First-principles data

Task: estimate the GGA-PBEsol result for a neutral aluminum vacancy (site 3 of 3) in ordered Ga₀.₅Al₀.₅As [Pm, #6] (vs. pure elements, 48 atoms/cell).
Answer: E_form 3.80 eV

Task: estimate the GGA-PBEsol result for indium-site germanium (next to 4 Au, 3 Sb and 3 Sn) in Au₄In₃Sb₄Sn [Cm, #8] (1 in every 9 substituted).
Answer: ΔE_sub 0.54 eV

Q: What does LDA give for the (11-20) surface plane of GeO₆PbTe [P312, #149] (10.2 Å thick film)?
A: The electron affinity is 4.94 eV.

Q: What does MACE-MPA-0+D3(BJ) (machine-learned potential) give for Bi2GeO5 [Cmc21]?
A: The enthalpy of formation is -1.68 eV per atom.

Task: estimate the HSE result for the (101) surface plane of Sb₂SiV₄ [I4/mcm, #140] (10.5 Å thick film).
Answer: computed energy band gap 0.00 eV

Task: estimate the SOGGA11 result for germanium-site aluminum in GeMnO₅Y [P-1, #2] (1 in every 4 substituted) (remark: doubtful: it includes the strain energy of another functional's geometry).
Answer: ΔE_sub -2.86 eV

Task: estimate the r²SCAN result for niobium-site tungsten in GeNbTi [I4/mmm, #139] (1 in every 10 substituted).
Answer: ΔE_sub 0.52 eV

Task: estimate the r²SCAN result for the (100) surface of Co8Sn [I4/mmm] (11.3 Å film).
Answer: vacuum work function 4.18 eV

Q: What does PBEsol+SOC give for the (110) surface of HoAuPb [F-43m] (4.8 Å film)?
A: The E_surf is 0.96 J m-2.

Task: estimate the r2SCAN+D3(BJ)-ATM+SOC result for PtRuTa₂ [I4/mmm, #139].
Answer: volume 15.8 A^3/atom

Task: estimate the SevenNet-0 (machine-learned potential) result for PtSeTa₂Te₅ [Cm, #8] (remark: doubtful: it includes the strain energy of another functional's geometry).
Answer: enthalpy of formation -0.44 eV per atom

Task: estimate the HSE result for Li substituting for Cu (site 5 of 5) in AgCu7 [P2/m] (1 in 28) (remark: doubtful: it includes the strain energy of another functional's geometry).
Answer: ΔE_sub -0.29 eV

Task: estimate the GGA-PBEsol result for the (10-11) surface plane of PdPt₂Sr₆ [P-31m, #162] (14.1 Å thick film).
Answer: E_surf 0.56 J m-2

Task: estimate the HSE result for the (010) surface plane of Pb₃S₅Zn₂ [C2/m, #12] (8.2 Å thick film).
Answer: electron affinity 3.24 eV

Task: estimate the HSE result for the neutral fluorine self-interstitial in CsF₆RbTe [P3, #143] (27 atoms/cell).
Answer: computed largest spacing between adjacent energy levels near the Fermi level 3.884 eV, computed energy gap between occupied and unoccupied states 1.645 eV, total magnetization of the cell 1 μ_B and largest single-site spin moment (m_max) 0.201 μ_B

Task: estimate the HSE result for a neutral zinc-on-tellurium antisite defect (site 3 of 3) in ordered ZnS₀.₂₅Te₀.₇₅ [R3m, #160] (vs. pure elements, 32 atoms/cell) (remark: doubtful: it includes the strain energy of another functional's geometry).
Answer: E_form 3.97 eV

Task: estimate the LDA result for Sn substituting for P (4-fold site) in LiP [P21/c] (1 in 32) (remark: doubtful: it includes the strain energy of another functional's geometry).
Answer: ΔE_sub 1.35 eV

Task: estimate the SevenNet-l3i5 (machine-learned potential) result for AgAu₂Pd₆ [C2/m, #12].
Answer: enthalpy of formation -0.08 eV per atom

Task: estimate the r²SCAN result for copper-site magnesium in CdCu₂SnTe₄ [I-42m, #121] (1 in every 8 substituted).
Answer: a 6.309 Å, c 12.48 Å, ⟨d⟩ from the doped site to its 4 NNs 2.785 Å and ΔV_atom/V_atom 2.559 %

Task: estimate the r²SCAN result for the (11-20) surface plane of Au₂BaLaSn₂ [P-3m1, #164] (4.8 Å thick film).
Answer: DOS near EF (about ±0.2 eV) 0.786 states/eV per atom

Task: estimate the PET-OMAD-S (machine-learned potential) result for yttrium-site scandium (next to 2 P, 1 S and 3 Se) in P₃SSe₄Y₈ [R-3m, #166] (1 in every 16 substituted).
Answer: ΔE_sub 0.43 eV

Q: What does GGA-PBEsol give for Si substituting for Ga in GaAl2AsSb2 [I-4m2] (1 in 5)?
A: The computed largest spacing between adjacent energy levels near the Fermi level is 0.340 eV and the computed energy gap between occupied and unoccupied states is 0.000 eV.

Task: estimate the rev-vdW-DF2 result for the (001) surface plane of BaMgS₂ [Pnma, #62] (20.7 Å thick film).
Answer: ionization potential (IP) 5.88 eV

Task: estimate the r²SCAN result for Cu₂GaZr [Fm-3m, #225].
Answer: DOS near EF (about ±0.4 eV) 0.284 states/eV per atom